First-principles data

## bare tetragonal SrTiO3(001), TiO2-ended, ordered monolayer of the sulfonic acid C6H6O3S (R-SO3H → RSO3* + H*, R = phenyl, H* on a surface anion), 2.2 molecules/nm², 2 per cell
rev-vdW-DF2 results
remark: this kind of calculation missed its lab check
ML thickness (top atom of uncoated substrate to top atom of film, leaving out H): 4.2 Å

## gas-phase protolysis Co(tmeda)Cl2 + CH3CH(CH3)OH → Co(CH3CH(CH3)O)(tmeda)Cl + HCl, tmeda: tetramethylethylenediamine
ωB97X-D3(BJ) results
interatomic distance R(Co-O) of the newly created bond in the first product: 1.85 Å
Co–O Mayer bond order in the first product (new bond): 0.78
Hirshfeld charge q(Co) in the first product: 0.27 e
H–Cl internuclear separation for the new bond in the second-listed product: 1.28 Å
BO_Mayer(H–Cl) of the new bond in product 2: 0.99

## PbF2(s) (Fm-3m), etch reaction PbF2(s) + 2 NH3(g) → PbF2(NH3)2(g)
ωB97M-V//r2SCAN+rVV10 results
remark: only r2SCAN+rVV10 has a lab check's verdict
overall reaction energy, normalized per atom removed: 0.96 eV

## alpha-Al2O3 (R-3c, rhombohedral), nearest-neighbor N_O–Cl_O pair, most favourable atomic arrangement for each defect charge
DFT-HSE06 results
remark: its two charges lie on unlike sites or axes; not checked against measurements
(+1/0) donor level above the valence band: 2.63 eV
dε(+1/0)/dP, referenced to the VBM: 1 meV/GPa
pressure dependence of the (+1/0) level depth below EC, d(EC − ET)/dP: 50 meV/GPa

## HfO2(-111) (monoclinic, chlorinated surface, 9.2 Cl/nm²), reaction Hf(CH3COO)4* → Hf vacancy + Hf(CH3COO)4(g) at a top Hf atom (originally bonded to 4 O and 3 Cl), surface area of 1.31 nm² per cell
HSE06-D3(BJ)//r2SCAN+rVV10 results
remark: not checked against measurements; includes the strain of a crowded layer; may include a rearrangement of the surface
etch product desorption energy: 3.89 eV

## bare TiN(100), reaction Ta(NMe2)5 → Ta(NMe2)4* + NMe2* (dissociative adsorption), 1.16 nm² cell
r2SCAN+rVV10 results
remark: crowded by its periodic images; its electronic state is in doubt
qB(reacting Ti, TS): 1.91 e
qB(reacting Ta, TS): 2.25 e

## hydroxylated MgO(111), with 13.1 bridging OH per nm², band of the O-H stretch of hydrogen-bonded OH bonded to three Mg (3 modes per cell) at the reacting site after the step O-H* + HfCl4 → O-HfCl3* + HCl, in-plane cell area of 0.9 nm²
DFT-PBEsol results
remark: such values missed their lab check in r2SCAN+rVV10; the product may have lower forms
harmonic vibrational frequency (intensity-weighted average): 3550 cm⁻¹

## an As vacancy near the interface of pseudomorphic In0.5Al0.5As on In0.5Ga0.5As(001), 2.2 Å into the In0.5Al0.5As from interface 1, at a site bonded to 2 Al + 2 In
TASK results
remark: one site in one model; one charge is only metastable; the defect moves or rebonds away from this site; includes a wider rearrangement of the stack; not converged with the cell's size; the same calculation in HSE06 missed its lab check
energy of the -2/-3 transition level relative to the valence-band edge of In0.5Ga0.5As: 1.07 eV

## zinc-blende AlAs, Ni_Al, neutral charge state, spin moment 3 μB, defect density 1×10²⁰ cm⁻³
r2SCAN + T-matrix and Boltzmann transport results
remark: this method missed its lab check; leaves out scattering by the defect's spin or reorientation
lattice contribution to the thermal conductivity at 200 K: 82.5 W m-1 K-1
lattice contribution to the thermal conductivity at 400 K: 44.5 W m-1 K-1
lattice contribution to the thermal conductivity at 600 K: 30.1 W m-1 K-1

## Si(100)-2×1 slab with the dangling bond of every dimer atom saturated by one H, reaction Si-H* + Zr(MeCp)2Me(OMe) → Si-Zr(MeCp)2(OMe)* + CH4 (ligand exchange on a hydrogen-ended surface), in-plane supercell area of 1.18 nm²
rev-vdW-DF2//r2SCAN+rVV10 results
remark: not checked against measurements
reactant adsorption energy (negative if bound): -0.68 eV
E(separated products) − E(separated reactants): -0.89 eV
reaction energy from separated reactants to separated products at the most favorable site found: -1.40 eV
reaction energy ΔE from non-interacting reactants to adsorbed products, desorption not included: -1.03 eV
gaseous product desorption energy: 0.14 eV

## β-Si3N4(0001) with a NH2 coverage of 6.0 nm⁻² and a NH coverage of 6.0 nm⁻², etch step (*N)SiF3 + HF(g) + H2O(g) → *NH + H2O(g) + SiF4(g) (HF breaking the last Si-N back bond, with H2O as the proton's relay; once the site has reacted with 2 HF; the site also has a dative bond), surface area of 1.50 nm² per cell
r2SCAN+rVV10 results
remark: not checked against measurements; the reference surface relaxed to a lower form
E_rxn, isolated reactants to isolated products: -0.58 eV
final-state energy before desorption, relative to the separated reactants: -2.07 eV
combined desorption energy of the two gas-phase products: 1.49 eV

## amorphous Ga2O3, Ga atom (bonded to 5 O; 3.86 Å from the defect) at interstitial H (charge -1; as H on metal; nearest metals Ga at 1.6 Å, Ga at 2.0 Å, Ga at 2.7 Å, Ga at 2.9 Å and Ga at 2.9 Å)
DFT-r2SCAN results
remark: not checked against measurements; a learned potential made the glass; usually not the lowest form at this charge; without the cell's charged background, about 0.2 eV higher per unit of positive charge; with the core hole its sign may differ
Ga 1s BE shift (initial state only) vs. mean Ga BE of the defect-free film: -0.11 eV
ΔEB(Ga 1s, initial state) with respect to the same site in the defect-free cell: -0.01 eV